Calculated properties

hexagonal Ti<sub>5</sub>Si<sub>3</sub> in #193, chlorine–vacancy complex (Cl<sub>i</sub>–V<sub>Ti</sub>), Ti vacancy at the 6g site | PBEsol + defect scattering theory (remark: not checked against measurements; only the initial slope, as a whole at.% may add far less) | Tr(Δρ<sub>0</sub>)/(3c) (c → 0) 77.0 μΩ cm per at.%
bare non-crystalline Al<sub>2</sub>O<sub>3</sub>, intact adsorbed pyridine, adsorbed at a surface density of 0.90 × 10¹⁴ per cm² | r²SCAN on r²SCAN+rVV10 geometries (remark: one small patch, and a learned potential made the glass; a bond of the surface opens) | ΔE<sub>vac</sub> (adsorbate-covered minus adsorbate-free surface) -1.71 eV
molecular N<sub>2</sub> at an interstitial site in a-InGaZnO<sub>4</sub> generated with a cooling rate of 270 K/ps | HISS (remark: a learned potential made the glass; not checked against measurements; a lower hop is often missed; one hop doesn't show how mobile it is) | standard deviation across sites adjoining voids of the lowest barrier height ΔE‡ for one-step relocation of N<sub>2</sub> (net charge 0) 1.05 eV
zinc-blende GaP in #216, nitrogen–hydrogen complex (N<sub>P</sub>–H<sub>i</sub>), charge 0, spin 1/2, about C3v symmetry, nucleus: P with 4 Ga at 2.35 to 2.36 Å, 5.81 Å from the atom with the most spin, mean of 3 alike | DD-PBE0 on HSE06 geometries (remark: the isotropic part lacks core polarization) | A<sub>iso</sub>(³¹P) 58.7 MHz | b(³¹P) (A∥ = a + 2b) 6.04 MHz
4H-SiC(000-1) surface with each topmost C atom terminated by one H atom, etch step H2O2(g) → H2O (near the surface, with no covalent bond to it) + O (on the site's neighbour Si and a further C), with the surface's Si-C parted (the first reaction of H2O2 near the C-Si back bond of (*Si)3CH), in-plane cell area of 0.98 nm² | r²SCAN+rVV10 (remark: a structure isn't fully relaxed; on the hexagonally stacked one of this polytype's two terraces; charges from the smooth valence density) | total Bader charge of the gas-derived atoms at the transition state -0.72 e
m-ZrO<sub>2</sub>, substitutional tungsten impurity at the zirconium site (W<sub>Zr</sub>), charge -1, spin 3/2, about C1 symmetry, nucleus: Zr with 7 O at 2.05 to 2.27 Å, 3.18 Å from the atom with the most spin | HSE06 (remark: not checked against measurements) | ⁹¹Zr nuclear quadrupole coupling constant (NQCC) -20.3 MHz | nuclear quadrupole coupling asymmetry η 0.16
a shorted capacitor of polar (Pca21) Hf0.5Zr0.5O2 (001) between W(110) electrodes, 10 cation planes thick, ordered alloy, bcc W strained to fit the film, abrupt single-domain model, polarization counted from cubic fluorite | r²SCAN+rVV10 (remark: not checked against measurements) | internal electric field along the film normal (positive along the polarization) 2.2 MV/cm
reaction H2O2* → 2 OH* on Rh(111) precovered with 1.3 hfac per nm², 1.57 nm² cell, hfac: hexafluoroacetylacetonate | r²SCAN+rVV10//rev-vdW-DF2 (remark: the same calculation in rev-vdW-DF2 missed its lab check on clean surfaces' barriers; the saddle is mainly another motion than the bond's breaking; the slab's lower magnetic state isn't used; the clean surface's value is doubtful; the clean surface's cell may differ in width) | ΔE<sub>a</sub>,app (covered − clean), with gas-phase reference states -0.45 eV
reaction [Bi(H<sub>2</sub>O)<sub>8</sub>]³⁺ + Br⁻ ⇌ [BiBr(H<sub>2</sub>O)<sub>7</sub>]²⁺ + H<sub>2</sub>O in aqueous solution | ωB97M-V/SMD//B3LYP-D4 with 12 explicit outer waters (remark: this method missed its lab check; the method's mean absolute error on like measurements is 2.5 log units) | log10 of the complex formation constant at 25 °C -0.7 | standard reaction Gibbs energy at 25 °C 3.9 kJ/mol
hydroxylated β-Ga<sub>2</sub>O<sub>3</sub> substrate, (010) face, OH site density 5.8 nm^-2 (terminal) and 5.8 nm^-2 (bridging), reaction O-SnMe(NMe2)2* + H2O → O-SnMe(NMe2)(OH)* + HNMe2 (co-reactant's ligand exchange; following O-H* + SnMe(NMe2)3 → O-SnMe(NMe2)2* + HNMe2; the grafted Sn is bonded to one O and one OH of the surface), surface supercell of 1.37 nm² | ωB97M-V//r²SCAN+rVV10 (remark: not checked against measurements; includes a rearrangement after desorption) | desorption energy of the gaseous product -0.24 eV
non-crystalline In-Ga oxide of metal composition In:Ga = 1:2, O atom (neighbours Ga at 1.82 Å (which has 3 O), Ga at 1.89 Å (5 O), In at 2.10 Å (6 O); 2.7 Å from the defect) at an O vacancy (charge 0; the missing O was bonded to 3 Ga; nearest metals Ga at 1.4 Å, Ga at 1.6 Å, Ga at 2.3 Å, In at 3.2 Å and In at 3.7 Å) | LAK with a full core hole on r²SCAN geometries (remark: such values missed their lab check; a learned potential made the glass; includes a lasting rearrangement of the glass) | O K-edge absorption onset shift relative to the same atom without the defect 0.00 eV | shift in the center of gravity of the O K-edge absorption relative to the same atom without the defect 0.17 eV
transition state for the gas-phase ligand-exchange reaction BCl(CH<sub>3</sub>)<sub>2</sub> + Al(CH<sub>3</sub>)<sub>3</sub> → B(CH<sub>3</sub>)<sub>3</sub> + Al(CH<sub>3</sub>)<sub>2</sub>Cl, on the singlet potential energy surface | ωB97X-D3(BJ) | Al-Cl distance (forming bond) 2.43 Å | MBO(Al···Cl) for the bond being formed 0.41
amorphous oxide with a metal composition of In:Ga:Zn = 3:1:1, Ga atom (bonded to 4 O; 3.60 Å from the defect) at an O vacancy (charge 0; the missing O was bonded to 2 In and 1 Ga; nearest metals In at 1.6 Å, Ga at 1.7 Å, In at 2.2 Å, In at 3.1 Å and Zn at 3.5 Å) | LAK on r²SCAN geometries (remark: such values missed their lab check; a learned potential made the glass) | ⁷¹Ga quadrupole coupling C_Q (eQV_zz/h) 16.8 MHz
oxygen vacancy with incorporated hydrogen near the interface between amorphous ZrO<sub>2</sub> and the amorphous SiO<sub>2</sub> beneath it, a-ZrO<sub>2</sub> side of interface 1, d = 1.2 Å | HISS (remark: one site in one model; the defect moves or rebonds away from this site; a lower structure may be missing; the passivant doesn't stay bonded at the defect; includes a wider rearrangement of the stack; an unsure charge correction; its depth differs with its charge; not checked against measurements) | ΔE of the passivation reaction with H<sub>2</sub> molecules as reference, E<sub>F</sub> = midgap of a-ZrO<sub>2</sub> (ΔE < 0 exothermic) -1.31 eV
loss of one O atom from adsorbed IrO<sub>3</sub> to the Ir(100) surface, leaving IrO<sub>2</sub>* and O* | rev-vdW-DF2 (remark: this method missed its lab check; no saddle, as the path falls straight to the products) | maximum energy along the proposed reaction path, relative to the adsorbed reactant 0.07 eV
additional Br atom in a-WSi<sub>2</sub>, in one cell, at the most stable site, with nearby atoms W 2.55, W 2.59, Si 2.86, W 2.96 Å away | r²SCAN (remark: a most stable site has a host atom moved to another place, and a lower one may have been missed; a learned potential made the glass) | Bader charge on Br -0.52 e | approximate partial molar volume of bromine (per atom) 18.3 Å^3 | max. displacement u<sub>max</sub> of the host atoms (reached by Si) 3.26 Å